compound; case; method; remark; distance from N to its nearest bonded Ga neighbour [angstrom]; max. N-Ga bond distance [angstrom]; r(N_surf–Si_ads) [angstrom]
pristine GaN(10-10); "surface N atom (bonded to 3 Ga, and to Si of the adsorbate; level with the adsorbate-free surface's top heavy atom; one of 2 alike) beside reacted trisilylamine (split into H7NSi3 (on N) and 2 × H (on Ga)), surface concentration Γ = 1.01 nm⁻²"; r2SCAN+rVV10; other products may be lower; 1.95; 2.05; 1.72